Q: What does r2SCAN give for Ta3Fe (Pm-3n)?
A: The size of the spin moment per iron atom with spin-orbit interaction included is 2.31 Bohr magnetons.

Q: What does r2SCAN give for hexagonal TbCd2 (#191)?
A: The worst-axis resistivity scaling figure of merit ρ_0 × λ is 16.2 ×10⁻¹⁶ Ω m² and the transport spin polarization P_t is 6 %.

Task: estimate the r2SCAN+U result for BaTm2NiO5 (Immm).
Answer: oxygen 2p occupation number per atom 5.1 and DOS-weighted average of E − E_VBM over occupied O 2p states -2.60 eV

Q: What does r2SCAN+rVV10 give for monoclinic Ca2PbSnCl8 (#10)?
A: The mean net atomic charge of Ca from Bader analysis is 1.61 e, the mean net atomic charge of Pb from Bader analysis is 1.36 e, the mean net atomic charge of Sn from Bader analysis is 1.38 e and the mean net atomic charge of Cl from Bader analysis is -0.75 e.